DFT-r2SCAN predicts that Sr2AuSb (Fm-3m) has a lowest hole effective mass in any crystal direction of 0.20 m_0, a hole effective mass in the heaviest direction of 0.20 m_0, a m*$_{DOS}$,h of 1.00 m_0, a splitting between the top two valence bands at the VBM of 1.08 eV, a minimum energy spacing between the highest and second-highest valence bands near the band edge of 0.99 eV and a depth of the highest opposite-spin valence state below the valence band maximum of 0.00 eV. r2SCAN+U+rVV10 gives Ca$_2$Ni$_3$O$_8$ (C2/m, no. 12) a lowest hole effective mass in any crystal direction of 1.86 m_0, a depth of the highest opposite-spin valence state below the valence band maximum of 0.00 eV and a splitting between the top two valence bands at the VBM of 0.33 eV. r2SCAN+rVV10 gives ZnAlAsS (Pmn2$_1$, no. 31) a lowest hole effective mass in any crystal direction of 0.17 m_0, a hole effective mass in the heaviest direction of 24.46 m_0, a depth of the highest opposite-spin valence state below the valence band maximum of 0.00 eV and a splitting between the top two valence bands at the VBM of 0.93 eV.